Calculated properties

rev-vdW-DF2 predicts that Ru(0001) with adsorbed SiHCH3 (remark: a bond is so stretched that an adsorbate may be little more than its pieces) has a total net Bader charge summed over the adsorbate atoms of 0.43 e, a ΔWF on adsorption, 1.02 nm² per adsorbate of -0.54 eV and a highest-frequency harmonic mode of the adsorbate of 3035 cm⁻¹.
rev-vdW-DF2 gives Rh(111) with adsorbed CNH a total net Bader charge summed over the adsorbate atoms of -0.27 e, a ΔWF on adsorption, 1.01 nm² per adsorbate of -0.21 eV and a highest-frequency harmonic mode of the adsorbate of 3422 cm⁻¹.